DFT results

HSE06 predicts that the C–H complex (C(O)–H(i)) in monoclinic HfO2 in No. 14 (O site type: 3 × Hf at mean 2.08 Å, spin polarization 0 μB at q = +3 and 1 μB at q = +2, metastable minimum used for q = +2) (remark: it has rearranged away from the named sites; one charge is never the lowest (negative U); such energies were too low in their lab check) has a vertical absorption energy for exciting an electron from the defect at charge +2 to the conduction band of 2.33 eV. r2SCAN predicts that a substitutional Sb impurity at the Si site (Sb(Si)) in β-Si3N4 (N↑ − N↓ equivalent to 1 μB at q = -2 and 0 μB at q = -3) (remark: it has rearranged away from the named sites; such energies were too low in their lab check) has a vertical absorption energy for exciting an electron from the defect at charge -3 to the conduction band of 1.90 eV and a vertical photoluminescence energy for hole capture at charge -3 of 3.09 eV.